Computed values

| Compound | Symmetry | Method | Result |
|---|---|---|---|
| K2MgO7V2 | P-421m, no. 113 | r2SCAN+U | shear modulus 20 GPa; Young's modulus E 51 GPa |
| KO8Re2Tl | I-4, no. 82 | r2SCAN meta-GGA | density ρ 5.84 g/cm^3; decomposition energy (negative if stable) 1 meV per atom; cohesive energy E_c 5.25 eV per atom |
| Ga4GeNb4O48Sb4Sc4Ti7 | Cm, no. 8 | r2SCAN with the gap of HSE06, with independent particles | film extinction coefficient at 193 nm 1.14; n (film, λ = 193 nm) 2.18 |
| N4O2Zr9 | P-3c1, no. 165 | r2SCAN meta-GGA | phonon-limited resistivity at 300 K along the most conductive direction (r2SCAN) 48.16 micro-ohm cm |
| AgAs2NaTh | P-3m1, no. 164 | HSEsol | low-frequency dielectric constant 20.8 |
| GeLaMnO5 | Pbam, no. 55 | r2SCAN+U | shear modulus 65 GPa; Young's modulus E 172 GPa |
| ZrTa2B6 | P6/mmm | r2SCAN meta-GGA | mean atomic volume 9.5 Å^3/atom |
| PPb | I4mm, no. 107 | r2SCAN, from the Fermi surface | ⟨ħω_p⟩ 6.83 eV |
| Al3Ga3GeOs6Ru3Si8 | P-1, no. 2 | DFT (PBEsol) | mean atomic volume 14.2 Å^3/atom |
| Ge2H4Rb5(010) surface | P-1, no. 2 | r2SCAN meta-GGA | workfunction 1.92 eV |
| BaMgN4SrW | P21/m, no. 11 | r2SCAN meta-GGA | E_f -1.15 eV per atom |
| Ag2Cl4Hg | Cmmm, no. 65 | r2SCAN+rVV10 | total magnetic moment per atom 0.00 μB per atom |